WNi5Al4 [P4/mmm] by GGA-PBEsol -> electronic density of states near the Fermi level (within about 0.2 eV) 0.590 states/eV per atom, Hill shear modulus 88.29 GPa, E_Hill 229.9 GPa, single-crystal elastic constant C11 274.2 GPa, single-crystal elastic constant C12 145.7 GPa, single-crystal elastic constant C13 168.2 GPa
HfMnAu6 [C2/m] by LDA -> electronic density of states near the Fermi level (within about 0.2 eV) 0.421 states/eV per atom, spin polarisation of the electronic states near the Fermi level -16.97 %, maximum spin magnetic moment on a single atom 4.160 Bohr magnetons
ordered SiS1.5Se0.5 [Fmm2], at 12 GPa by vdW-DF3-opt2 -> electronic density of states near the Fermi level (within about 0.2 eV) 0.370 states/eV per atom
BaSr2Ca3 [P4/mmm] by GGA-PBEsol -> electronic density of states near the Fermi level (within about 0.2 eV) 1.451 states/eV per atom
LaNiAl [C2/m], +2.25% shear strain between [010] and [100] by HISS+SOC -> electronic density of states near the Fermi level (within about 0.2 eV) 0.358 states/eV per atom, E_strain 1.798 meV atom⁻¹, shear component of the stress tensor 1.239 GPa
Hf2Co3NiSi4 [C222] by r²SCAN -> electronic density of states near the Fermi level (within about 0.2 eV) 0.568 states/eV per atom, Hill shear modulus 108.1 GPa, E_Hill 275.1 GPa, Poisson's ratio from the Hill-averaged bulk and shear moduli 0.273, polycrystalline longitudinal sound velocity 6.232 km s⁻¹, polycrystalline shear wave velocity 3.482 km s⁻¹
ScPd2Ga4 [R-3m], -1% uniaxial strain along [11-20] by r²SCAN -> electronic density of states near the Fermi level (within about 0.2 eV) 0.325 states/eV per atom, E_strain 0.582 meV atom⁻¹, uniaxial tensile stress (negative in compression) -1.123 GPa
InAlSe2 [R-3m] by WC -> electronic density of states near the Fermi level (within about 0.2 eV) 0.103 states/eV per atom
Cu3SO4F [P-43m] by TPSS -> electronic density of states near the Fermi level (within about 0.2 eV) 0.806 states/eV per atom
Ag7Pt [C2/m] by GGA-PBEsol -> electronic density of states near the Fermi level (within about 0.2 eV) 0.306 states/eV per atom, Hill shear modulus 39.24 GPa, E_Hill 107.3 GPa, Poisson's ratio from the Hill-averaged bulk and shear moduli 0.367, polycrystalline longitudinal sound velocity 3.940 km s⁻¹, polycrystalline shear wave velocity 1.805 km s⁻¹
Hf6SnBi2 [P-62m], -1.5% uniaxial strain along [0001] by r2SCAN+D3(BJ) -> electronic density of states near the Fermi level (within about 0.2 eV) 0.408 states/eV per atom
Cd2Si [Fm-3m] by LDA -> electronic density of states near the Fermi level (within about 0.2 eV) 0.257 states/eV per atom, mean Fermi speed 9.446 10⁵ m/s
Y2Mn3CoSi4 [P-4m2] by TM -> electronic density of states near the Fermi level (within about 0.2 eV) 0.536 states/eV per atom, spin polarisation of the electronic states near the Fermi level -18.55 %, maximum spin magnetic moment on a single atom 2.417 Bohr magnetons
Ta4Zr [I4/m] by SG4 -> electronic density of states near the Fermi level (within about 0.2 eV) 1.430 states/eV per atom
Cd2LaRh [Cmcm], +1% uniaxial strain along [010] by TM -> electronic density of states near the Fermi level (within about 0.2 eV) 0.573 states/eV per atom
ordered ScSe0.2S0.8 [R-3m] by optB88-vdW -> electronic density of states near the Fermi level (within about 0.2 eV) 0.593 states/eV per atom